Simulation summary

bare Cu(111), reaction Ru(tmm)(CO)3 → Ru(tmm)(CO)2* + CO* (Ru(tmm)(CO)3 = tricarbonyl(trimethylenemethane)ruthenium) at a full inhibitor layer of butanoic acid (bound by nPrCOOH → C4H7O2* + ½ H2; 6.1 per nm²), 1.48 nm² cell | r²SCAN+rVV10 (remark: not checked against measurements; a higher saddle may lie on the way; a surface atom is drawn up, over an unknown barrier; an unconfirmed saddle; the inhibitors move aside, over an unknown barrier) | energy of the transition state with respect to the separated reactants 2.72 eV | activation energy from the adsorbed state 3.12 eV | change in transition-state energy due to the inhibitor (inhibited − uninhibited, most favorable site on each) 3.34 eV
disordered RuO2 layer on Ru(0001), with 3.8 OH per nm² (a model of ruthenium's native oxide), reaction O-H* + HfCl4 → O-HfCl3* + HCl at a full inhibitor layer of butanethiol (bound by BuSH + OH* → C4H9S* + H2O; 3.8 per nm²), less one molecule per cell,, 1.57 nm² cell | rev-vdW-DF2//r²SCAN+rVV10 (remark: not checked against measurements; its electronic state is in doubt; one patch of a glass that a learned potential made; the reference layer relaxed to a lower form) | energy of the transition state with respect to the separated reactants -0.46 eV | activation energy from the adsorbed state 0.95 eV | change in transition-state energy due to the inhibitor (inhibited − uninhibited, most favorable site on each) 0.20 eV | energy of the adsorbed products relative to the separated reactants -0.69 eV | ΔE, separated reactants → separated products -0.53 eV
clean (110) surface of tungsten, reaction [C4H9S]* + AlCl3 → Cl* + [C4H9S]AlCl2* at a full inhibitor layer of butanethiol (bound by BuSH → C4H9S* + ½ H2; 6.1 per nm²), lateral cell area: 1.48 nm² | optB88-vdW//r²SCAN+rVV10 (remark: not checked against measurements; from a constrained structure, not a true saddle; the top may be a constrained point on the way into the layer) | energy of the transition state with respect to the separated reactants 2.44 eV
clean (110) surface of molybdenum, reaction MoF6 → MoF5* + F* at a full inhibitor layer of butylphosphonic acid (bound by BuPO3H2 → PC4H10O3* + ½ H2; 5.9 per nm²), lateral cell area: 1.54 nm² | optB88-vdW//r²SCAN+rVV10 (remark: not checked against measurements; a structure isn't fully relaxed; from a constrained structure, not a true saddle; its electronic state is in doubt; the inhibitors move aside, over an unknown barrier) | energy of the transition state with respect to the separated reactants 4.94 eV | change in transition-state energy due to the inhibitor (inhibited − uninhibited, most favorable site on each) 7.69 eV